r2SCAN+rVV10 predicts that HgCd4Te5 (R3m) has a formation energy of -0.4 eV per atom.
r2SCAN+rVV10 predicts that Ge5Te4I (I4/mmm, No. 139) has a formation energy of 0.1 eV per atom.
DFT (r2SCAN) predicts that InCo4CuSe8 (F-43m, No. 216) has a formation energy of -0.4 eV per atom.
r2SCAN+rVV10 predicts that ZrSc2N3 (Immm, No. 71) has a formation energy of -2.2 eV per atom.